First-principles data

Formula	Space group	Theory	Energy of the dominant peak in the electron energy-loss spectrum from time-dependent DFT [eV]
Re₃B₂C	P3m1	time-dependent LDA	28.9
TiNiSi-type NbOsSi	-	time-dependent r2SCAN	23.3
Ta₂TcRu	Fm3̄m	time-dependent LDA	24.8
FeB-type MnB	Pnma	time-dependent r2SCAN	25.9
RuBe₂	P6̄2m	time-dependent LDA	22.3
Cs₂MoBr₆	I4/mmm	time-dependent LDA	20.6
Cs2LiAlCl6	Fm-3m	time-dependent LDA	21.9
RaHCl	P4/nmm	time-dependent LDA	23.5